Computed values

crystal; space group; system; theory; remark; result; measured
K2MnI3Cl3; Fmm2; -; PBEsol; -; net spin moment 0.3 Bohr magnetons per atom; -
MgRu2Ge2; P4/mbm; -; r2SCAN; -; "cell length a 7.126 Å; c 2.925 Å"; -
tetragonal Pd2ScLa (110); P4/mmm; 4.8 Å film; LDA; doubtful: it includes the strain energy of another functional's geometry; surface formation energy 1.0 J m⁻²; -
orthorhombic Ga2Zn6Mg; Immm; neutral point defect Mg_i, 27-atom cell, from the pure elements; PBEsol; doubtful: a label or description may not fit the structure that was computed; formation enthalpy 0.0 eV; -
CsLi2BaBr5; P4/mmm; Gd substituting for Ba, 1 in 4; PBEsol; doubtful; "net spin magnetization integrated over the cell 6.951 μB; highest spin moment of any atom 6.677 μB"; -
trigonal ordered CdS0.5Se0.5 (11-20); P3m1; 4.2 Å film; HSE06@PBE; -; electron affinity (EA) 3.5 eV; -
orthorhombic Al2Ag3Au8 (010); Cmmm; 7.5 Å film; LDA; -; near-Fermi-level density of states (DOS, window half-width ≈ 0.2 eV) 0.250 states/eV per atom; -
hexagonal Zn6Mg6Ca (10-11); P6/mmm; 4.2 Å film; GAM; -; computed band gap 0.0 eV; -
monoclinic RhIr3Si4; Pm; -; LDA; -; near-Fermi-level density of states (DOS, window half-width ≈ 0.4 eV) 0.387 states/eV per atom; -
Ta2CoSi2; C2/m; Mn substituting for Co, 1 in 6; r2SCAN; -; energy of substitution 0.8 eV; -
tetragonal BiInPt5; P4/mmm; -; HSE06; -; near-Fermi-level density of states (DOS, window half-width ≈ 0.4 eV) 0.252 states/eV per atom; -
cubic AlCu3Te4; P-43m; point defect Ga_Al, 1 in 4; r2SCAN; -; "cell length a 5.828 Å; ⟨dNN⟩ (dopant site, 10-fold coordination) 2.843 Å; relative variation of the volume per atom -0.068 %"; -
orthorhombic AgAu5Sc6 (010); Cmmm; 21.5 Å film; HSEsol; -; work function 3.8 eV; -
monoclinic AlRu2Sc8; Cm; point defect Zr_Sc (5-fold site), 1 in 24; HSE06; -; energy of substitution 0.6 eV; -
ScV2; I4/mmm; (110) surface, 9.0 Å film; PBEsol; -; near-Fermi-level density of states (DOS, window half-width ≈ 0.2 eV) 1.366 states/eV per atom; -
zircon-type ZrSiO4; -; -; HSE06; -; "computed widest band gap in the vicinity of the Fermi level 6.495 eV; computed electronic gap between occupied and empty levels 6.495 eV"; band gap 6.5 eV (body-centred tetragonal, approximate experimental value)